First-principles data

Compound & Symmetry & Method & Nearest-neighbour bond length d(Hf–Pd) [Å] \\
\hline
Hf2Pd3 & C2/m & r2SCAN & 2.76 \\